Calculated properties

When ZrRuIr2 in P4/mmm is calculated with r²SCAN, the a is 3.957 Å, the unit-cell parameter c is 3.946 Å, the density ρ is 15.50 g/cm^3, the mean nearest-neighbour distance is 2.794 Å and the average distance between Ir and its 12 nearest neighbours is 2.796 Å.
When Cd on the Pd site in CsCl-type ScPd (1 in 16) is calculated with r²SCAN, the a is 3.308 Å, the average bond length at the dopant site (8 nearest neighbors) is 2.942 Å and the change in average atomic volume is 1.191 %.